Compound  Symmetry  System  Functional  Remark  Result  measured
NiCoSi2  P4/mmm  on the lattice of RuCoSi2  LDA (VWN)  -  density of states within about 0.2 eV of the Fermi level 0.617 states/eV per atom; mean Fermi velocity 3.958 10⁵ m/s  -
ZrCoAs  P4/nmm  -  RPBE  -  density of states within about 0.4 eV of the Fermi level 0.813 states/eV per atom; energy relative to the F-43m order 595.8 meV/atom  -
TiVMnFe  P4mm  at 2.5 GPa  DFT (LDA)  doubtful: the average over energy may be far from the value at the Fermi level itself, and can even change the other way  density of states within about 0.2 eV of the Fermi level 0.307 states/eV per atom  -
hexagonal GST-147  P3̄m1  -2.4% biaxial strain in the (0001) plane  rVV10  -  volume 32.4 Å³ per atom  -
Ca2ScVO6  I4/m  +1% biaxial strain in the (001) plane  DFT-PBE  -  volume 11.9 Å³ per atom  -
zinc-blende gallium nitride  F4̄3m  -  PBE0@PBE  -  calculated smallest direct gap 3.881 eV  band gap 3.23 eV (zincblende, 298 K)
Ce₃HfO₈  C2/m  -  DFT-r2SCAN  doubtful  hole mass (harmonic mean over directions) 1.922 m_e  -
Cu₂InGaO₄  C2/m  -  DFT-r2SCAN  -  volume 12.3 Å³ per atom  -